- BiInSe3 [R3m]: r²SCAN with spin–orbit coupling (remark: The undoped crystal's own electrons and holes change the coefficient by 10 μV/K or more up to 10¹⁸ per cm³ at 600 K and up to 10¹⁹ at 900 K, and the second set's often at heavier doping and lower temperature too. Those values hang on the gap, and on giving electrons and holes the same relaxation time. r2SCAN usually makes a gap too narrow. HSE06 gives these bands a gap of 0.64 eV) σ_a/τ (undoped, 300 K) 5.1e-05 ×10¹⁸ per Ω m s, σ_a/τ (undoped, 600 K) 0.021 ×10¹⁸ per Ω m s, σ_a/τ (undoped, 900 K) 0.22 ×10¹⁸ per Ω m s, undoped electrical conductivity over relaxation time along the c axis at 300 K 5.7e-05 ×10¹⁸ per Ω m s, undoped electrical conductivity over relaxation time along the c axis at 600 K 0.018 ×10¹⁸ per Ω m s, undoped electrical conductivity over relaxation time along the c axis at 900 K 0.16 ×10¹⁸ per Ω m s
- AlTaS₄ [P2/m, #10]: HSE06 with spin–orbit coupling electrical conductivity per relaxation time σ/τ of the undoped material in its most conductive direction at 300 K 8e-05 ×10¹⁸ per Ω m s, electrical conductivity per relaxation time σ/τ of the undoped material in its most conductive direction at 600 K 0.069 ×10¹⁸ per Ω m s, electrical conductivity per relaxation time σ/τ of the undoped material in its most conductive direction at 900 K 0.89 ×10¹⁸ per Ω m s, undoped σ/τ along the second-best conducting axis at 300 K 4.8e-05 ×10¹⁸ per Ω m s, undoped σ/τ along the second-best conducting axis at 600 K 0.030 ×10¹⁸ per Ω m s, undoped σ/τ along the second-best conducting axis at 900 K 0.31 ×10¹⁸ per Ω m s